amorphous indium gallium zinc oxide with an atomic ratio of In:Ga:Zn = 1:2:1, O atom (bonded to 3 In and 1 Ga at 1.89 to 2.47 Å), undefected host, quenched structure no. 4 by LAK on r²SCAN geometries (remark: such values missed their lab check; a learned potential made the glass; the sign means little, as η is near 1) => quadrupole coupling C_Q of ¹⁷O -2.77 MHz
dissociative electron attachment to gas-phase GaCl(PH3) yielding Ga(PH3)⁻ + Cl by r²SCAN-D4//ωB97X-D3(BJ) (remark: not checked against measurements) => thermochemical threshold energy at 0 K 4.07 eV
gaseous ZrBr, name: zirconium monobromide by ωB97X-D3(BJ) (remark: a ground state's spin is unsure) => zero-point energy 0.017 eV, harmonic wavenumber 275 cm-1
bare Mo(110) slab, Cl atom (bonded to 3 Mo of the surface; one of 3 alike) of reacted InCl3 (split into In (on Mo) and 3 × Cl (on Mo)), θ = 0.89 nm⁻² by r²SCAN on r²SCAN+rVV10 geometries (remark: other products may be lower) => Bader charge of Cl (ground state) -0.64 e, Bader charge of Cl (with the core hole, counting its charge) -0.11 e, adsorbate's gain of Bader electrons with the core hole (which overstates the charge transfer) 0.54, range of the initial-state Cl 2p3/2 shifts over the like atoms (highest less lowest) 0.08 eV
model native oxide of W: a-WO3, 4.1 OH nm⁻², reaction OH* + BuSH → SBu* + H2O (BuSH = butanethiol), in-plane cell area 1.46 nm² by HSE06-D3(BJ)//r²SCAN+rVV10 (remark: not checked against measurements; one patch of a glass that a learned potential made) => reaction energy (from the separated reactants to the separated products) -0.33 eV
gaseous MoClBr, name: bromochloromolybdenum by ωB97M-V//ωB97X-D3(BJ) => Mo 4d share of the orbital emptied by vertical ionization 64 %, Br 4p share of the orbital emptied by vertical ionization 19 %, Cl 3p share of the orbital emptied by vertical ionization 14 %, root-mean-square radius of the orbital emptied by vertical ionization 1.7 Å
intermediate of the gas-phase ligand exchange Pt(CH3)2(cod) + Si2H6 → PtH(CH3)(cod) + CH3SiH2SiH3, singlet, whose only reacting bonds are the old Pt-C and the new Pt-H; cod: 1,5-cyclooctadiene by PBE0-D3(BJ)//ωB97X-D3(BJ) (remark: not checked against measurements) => enthalpy at 298 K relative to the separated reactants -0.6 kJ/mol
reaction Mo(O2CH)2(g) + e⁻ → Mo(O2CH)⁺(g) + O2CH(g) + 2e⁻ by CCSD(T)//ωB97X-D3(BJ) (remark: not checked against measurements) => thermochemical threshold energy at 0 K 12.42 eV
H2S adsorbed on the α-cristobalite SiO2 (101) surface with 2.4 OSiMe3 nm⁻² and 2.4 OH nm⁻², not dissociated, surface concentration 0.61E14 cm-2 by r²SCAN+rVV10 (remark: one of several forms of this termination) => deformation energy of the surface 0.12 eV, deformation energy of the adsorbate 0.00 eV, interaction energy of the deformed adsorbate and surface -0.60 eV, nonlocal dispersion term of the adsorption energy -0.19 eV, zero-point energy change on adsorption 0.07 eV, highest harmonic wavenumber of the adsorbate 2669 cm-1
gaseous Ti(NMe2)3(OPh) by PBE0-D3(BJ) => Ti-N distance (centre to ligand) 1.882 Å, Ti-O distance (centre to ligand) 1.852 Å, intrinsic atomic orbital charge on the central Ti 1.35 e, Bader charge on the central Ti 2.15 e
Si-I, Se_{Si} center, charge +1, spin 1/2, about Td symmetry, nucleus: Si with 4 Si at 2.35 to 2.36 Å, 3.86 Å from the atom with the most spin, mean of 12 alike by HSE06 => net spin on the atom (in its Voronoi cell) 0.006 electrons, net p spin on the atom (in its PAW sphere) 0.001 electrons
cation-codoped polar orthorhombic Hf0.5Zr0.5O2 containing Ca (6.25% of cation sites) and Nb (12.5% of cation sites), stress-free, one Hf13Zr13Nb4Ca2O64 SQS, most favourable unconstrained ferroelectric reversal path identified in a cell of 32 f.u. by GGA-PBEsol (remark: not checked against measurements) => switching barrier 34.2 meV per formula unit
the gas-phase dissociation MoF4Cl → MoF4 + Cl by B2GP-PLYP-D3(BJ)//ωB97X-D3(BJ) (remark: not checked against measurements) => bond dissociation energy at 0 K 2.68 eV
an extra C atom in amorphous Ta2N, in one cell, at the highest saddle of the easiest endless path, with nearby atoms Ta 1.99, Ta 2.12, Ta 2.21, Ta 2.30, Ta 2.31 Å away, without zero-point energy by PBEsol on rescaled r²SCAN geometries (remark: not checked against measurements; for H in metallic glasses such barriers are mostly above the measured ones; a learned potential made the glass) => activation energy of permeation (per atom, from diamond) 1.27 eV, activation energy of diffusion 2.35 eV
gaseous SiCl3(NMe2), name: trichloro(dimethylamino)silane by CCSD(T)//ωB97X-D3(BJ) (remark: not checked against measurements) => vertical ionization energy 9.30 eV, adiabatic ionization energy 8.65 eV, adiabatic electron affinity 0.12 eV, anion vertical detachment energy 2.32 eV
O-site N dopant in a-In2O3, at the oxygen site whose three bonds to indium measured 2.07, 2.08 and 2.14 Å before defect formation by HSE06 (remark: a learned potential made the glass; not checked against measurements, and a related check on crystals missed; a single hole may be bound too weakly; one site in one model) => effective correlation energy U 0.54 eV